{"compound": "IrSiS", "space_group": "P21/c", "method": "r²SCANh", "E_form [eV per atom]": -0.8}
{"compound": "Pd₄ThCsSi₂P₂", "space_group": "P4/mmm", "method": "r²SCAN", "average volume per atom [Å³/atom]": 21}
{"compound": "monoclinic NbYO₄", "method": "GGA-PBEsol", "magnetization M [μ_B/atom]": 0.0}
{"compound": "Zr3Si2", "space_group": "P4/mbm", "method": "r²SCAN", "K_0 [GPa]": 137}
{"compound": "Ga₂Au₃Ni₆", "space_group": "P1̄", "method": "r²SCAN", "E_form [eV per atom]": -0.1}
{"compound": "CsCl-type InPd", "system": "(221)-oriented surface", "method": "DFT-LDA", "work function [eV]": 4.7}
{"compound": "H₃P₇O₉", "space_group": "P1", "method": "the Bethe-Salpeter equation (on r²SCAN's bands)", "BSE binding energy of the lowest singlet exciton [eV]": 2.479, "E(first non-dark singlet) − E(S_1) [meV]": 516, "singlet–triplet exchange splitting of the lowest exciton [meV]": 587.3}
{"compound": "Cu₂KAsS₄", "space_group": "I4̄2m", "method": "r²SCAN+rVV10", "shear modulus [GPa]": 16, "modulus of elasticity in tension [GPa]": 44}
{"compound": "Pd₁₆BBi₇", "space_group": "P1", "method": "r²SCAN", "E_form [eV per atom]": -0.2}
{"compound": "AlHf₃C₂ MAX phase", "space_group": "P6₃/mmc", "method": "r²SCAN", "magnetization M [μ_B/atom]": 0.0}
{"compound": "Ca26ThC27Se9", "space_group": "P-6m2", "method": "G₀W₀@r²SCAN, before the exciton", "one-shot GW bandgap before subtracting the exciton binding energy [eV]": 1.23}
{"compound": "BiSb₃S₆", "space_group": "P2₁/m", "method": "HSE", "calculated energy band gap [eV]": 1.5}
{"compound": "La₂BaO₄", "space_group": "R3̄m", "system": "ion: O, by: vacancy, directions: 1", "method": "a learned potential (on structures that it relaxed and DFT didn't)", "diffusion barrier of oxygen vacancies along the easiest route, computed with a machine-learning force field (MLFF) [eV]": 0.79}
{"compound": "Sr₅NaGeSe₅", "space_group": "Pm", "method": "r²SCANh", "calculated E_g^dir [eV]": 2.29, "calculated band gap with SOC [eV]": 2.23, "crystal density [g/cc]": 4.25, "energy relative to competing phases [meV atom⁻¹]": 48}
{"compound": "Al₄B₆O₁₅", "space_group": "R3", "method": "a fit to the RPA's screening (on r²SCAN's bands)", "screening parameter [Å⁻¹]": 1.45}
{"compound": "Mo₃Fe₂O₁₂", "space_group": "R3̄c", "method": "r²SCAN+U", "crystal density [g/cc]": 3.27, "energy relative to competing phases [meV atom⁻¹]": -10}
{"compound": "Au₄CuRb", "space_group": "Cmmm", "method": "r²SCAN", "E_form [eV per atom]": -0.2}
{"compound": "Sn₄Ni₂Co₂VNb₃", "space_group": "Cmm2", "system": "Hᵢ defect", "method": "r²SCAN", "change in the cell's net magnetic moment due to a single hydrogen interstitial [μB]": 0.99}
{"compound": "Nb₃LaO₉", "space_group": "P2₁/m", "method": "a learned potential, on a structure that the potential relaxed and DFT didn't", "volume of the MLFF-optimized structure without DFT optimization [Å³/atom]": 12.03, "ΔE_f with both energy and relaxation from an ML potential instead of DFT [eV per atom]": -3.129, "ML-potential decomposition energy (negative if stable, structure relaxed by the potential and not by DFT) [meV atom⁻¹]": -2}
{"compound": "MoCs₂S₄", "space_group": "Pnma", "method": "r²SCAN+rVV10", "E_form [eV per atom]": -1.2}
{"compound": "Ba2HfO4", "space_group": "I4/mmm", "method": "r²SCAN", "crystal density [g/cc]": 7.34, "energy relative to competing phases [meV atom⁻¹]": -10, "cohesive energy per atom [eV per atom]": 6.54}
{"compound": "TaCa₂Na₃O₆", "space_group": "Fddd", "method": "r²SCAN", "magnetization M [μ_B/atom]": 0.0}
{"compound": "Ag₆Cu₃₂NaK₂", "space_group": "P3̄m1", "method": "r²SCAN", "crystal density [g/cc]": 6.75, "energy relative to competing phases [meV atom⁻¹]": 61, "cohesive energy per atom [eV per atom]": 3.47, "DOS at the Fermi level [per eV per atom]": 0.30}
{"compound": "Ag₁₀Te", "space_group": "P3̄", "method": "r²SCAN+rVV10", "crystal density [g/cc]": 9.51, "energy relative to competing phases [meV atom⁻¹]": 27, "cohesive energy per atom [eV per atom]": 3.10, "DOS at the Fermi level [per eV per atom]": 0.22}